{"compound": "one additional Ge atom in an sp²-bonded amorphous BN network", "system": "net charge +2, mean of per-cell minimum-energy sites", "method": "DFT-r2SCAN", "remark": "the glass is a bond-switching model", "Bader effective charge of Ge, positive for electron loss [e]": 1.33, "net spin magnetization [μB]": 0.0}